| Formula | Case | Functional | Remark | Arrhenius activation energy at 250 °C, relative to the adsorbed state [eV] | log10 of the prefactor of the reaction from the adsorbed state in s⁻¹ at 250 °C | Base-10 logarithm of the unimolecular rate constant from the adsorbed state in s⁻¹ at 250 °C | log10 of the reaction probability at 250 °C |
|---|---|---|---|---|---|---|---|
| a-SiO$_2$ with a surface OH coverage of 4.1 per nm² | reaction O-[C5H13O2Si]* + RuCp2 → O-Ru(C5H5)* + [C5H13O2Si]C5H5 (RuCp2 = bis(cyclopentadienyl)ruthenium) at a full inhibitor layer of trimethoxy(propyl)silane (bound by Si(nPr)(OMe)3 + H* → SiC5H13O2* + CH4O; 2.8 per nm²), at a gas pressure of 10 Pa, in a 1.45 nm² simulation cell | transition-state theory on r2SCAN+rVV10 | not checked against measurements; from a constrained structure, not a true saddle; one patch of a glass that a learned potential made; the slab has a lower form; with estimated vibrations | 5.24 | 11.6 | -39.0 | -51.4 |